{"compound": "wurtzite GaN", "space_group": "P63mc", "system": "Re on Ga's site", "method": "r2SCAN", "remark": "the spin is unsure", "μ_Re in the PAW sphere at defect charge state q = +2 [Bohr magnetons]": 1.49, "μ_Re in the PAW sphere at defect charge state q = +1 [Bohr magnetons]": 0.80}
{"compound": "ZnInGaO4", "space_group": "No. 160", "system": "Re-on-Zn substitution (ReZn)", "method": "r2SCAN", "remark": "the spin is unsure", "μ_Re in the PAW sphere at defect charge state q = +2 [Bohr magnetons]": 0.84}
{"compound": "ZrO2", "space_group": "No. 137", "system": "Re-on-Zr substitution (ReZr)", "method": "r2SCAN", "remark": "the spin is unsure", "μ_Re in the PAW sphere at defect charge state q = +1 [Bohr magnetons]": 1.60, "μ_Re in the PAW sphere at defect charge state q = 0 [Bohr magnetons]": 0.84}